Computed values

Calculations on the removal of one surface atom as SiH2(g) on Si(110):H (one H atop each top-layer Si atom) at an added H coverage of 1.6 per nm² (1.25 nm² surface cell) with HSE06//r²SCAN+rVV10 (remark: not checked against measurements; a rebuilt layer, which a real surface needn't reach; an upper bound) yield an E_rem, lowest value among the sites found, any ligands sourced from the surface of 3.47 eV.
Calculations on a C atom (bonded to H and 2 C; one of 5 alike) of intact adsorbed aniline on F-terminated m-HfO2(-111) (18.3 F nm⁻²) (surface coverage 0.76 nm⁻²) with HSE06 ΔSCF on r²SCAN+rVV10 geometries (remark: its lab check passed, but had no case like this; the surface is metastable, as it has a lower form; a bond of the surface opens) yield an E_B(C 1s) (adsorbate-free surface E_vac = 0, calibrated to one experimental line) of 290.86 eV.
With detailed balance with unit sticking on rev-vdW-DF2, we obtain for Al(CH3CH(CH3)O)Cl2 adsorbed on Al-terminated Al3Ti(110) (remark: this method missed its lab check on binding energies) a base-10 logarithm of the desorption rate constant in s⁻¹ at 200 °C of -9.5, a base-10 logarithm of the desorption rate constant in s⁻¹ at 300 °C of -4.7 and a base-10 logarithm of the desorption rate constant in s⁻¹ at 400 °C of -1.4.
With r²SCAN+rVV10 with PBEsol's Born charges and ε∞, we obtain for perovskite NaTaO3 ((001) film at -3% biaxial strain, space group Pna21, pseudocubic axes a ≤ b, single domain at 0 K and fixed strain) (remark: this method missed its lab check; the cell is polar, so this may be a frozen ferroelectric's response; the soft mode is very sensitive to the pseudopotentials) a lowest principal static dielectric constant of 48.0, an intermediate principal component of the diagonalized static dielectric tensor of 51.1 and a highest principal value of the static permittivity tensor of 171.